Simulation summary

## PtPdNi2Si4 (space group Pm), +1% biaxial strain in the (001) plane
MACE-MPA-0 (machine-learned potential) results
energy relative to the unstrained cell: 1.826 meV/atom
mean in-plane stress, positive in tension: 2.108 GPa

## Ni₂Co₃Si₁₀ (space group #12), +1.2% (001) biaxial strain
GFN1-xTB (tight binding) results
energy relative to the unstrained cell: 1.792 meV/atom
mean in-plane stress, positive in tension: 1.630 GPa

## In3GaP4 (space group P-43m), +2.4% biaxial strain in the (111) plane, other dimensions held
SevenNet-l3i5 (machine-learned potential) results
energy relative to the unstrained cell: 13.31 meV/atom
mean in-plane stress, positive in tension: 3.405 GPa

## Cu₃Ag₂Se₄ (space group #215), +1.6% biaxial strain in (001), no Poisson relaxation
LDA results
energy relative to the unstrained cell: 5.214 meV/atom
mean in-plane stress, positive in tension: 2.358 GPa

## Sn₅Ge₃ (space group #215), +1.2% (001) biaxial strain
GFN1-xTB (tight binding) results
energy relative to the unstrained cell: 1.780 meV/atom
mean in-plane stress, positive in tension: 0.771 GPa

## ZnMg₂O₃ (space group #164), +2.4% (0001) biaxial strain
rigid-ion Morse (force field) results
energy relative to the unstrained cell: 11.42 meV/atom
mean in-plane stress, positive in tension: 7.814 GPa

## MoWS₄ (space group #187), -2% (0001) biaxial strain
GFN1-xTB (tight binding) results
remark: doubtful: it relaxed to a cell whose proportions differ from the given one's by over 8%
energy relative to the unstrained cell: 9.621 meV/atom
mean in-plane stress, positive in tension: -4.604 GPa

## HfS3, sheet, +2.4% biaxial strain in its plane
r²SCAN results
remark: doubtful
energy relative to the unstrained cell: 10.58 meV/atom

## NbTaLi₂O₆ (space group #148), ε = +1% along [112̄0], all other strain components zero
GGA-PBEsol results
energy relative to the unstrained cell: 0.732 meV/atom
uniaxial stress, positive in tension: 2.679 GPa

## CdSn3S4 (space group R-3m), +3% uniaxial strain along [0001], other dimensions held
GGA-PBE results
energy relative to the unstrained cell: 5.258 meV/atom
uniaxial stress, positive in tension: 2.448 GPa

## Sr2MgWO6 (space group I4/m), +2% biaxial strain in the (001) plane
PET-OMat-S (machine-learned potential) results
energy relative to the unstrained cell: 6.635 meV/atom
mean in-plane stress, positive in tension: 3.984 GPa

## dicopper tin trisulfide (Cu₂SnS₃) (space group #9), +1.6% biaxial strain in (100), no Poisson relaxation
MACE-MPA-0 (machine-learned potential) results
energy relative to the unstrained cell: 4.604 meV/atom
mean in-plane stress, positive in tension: 2.175 GPa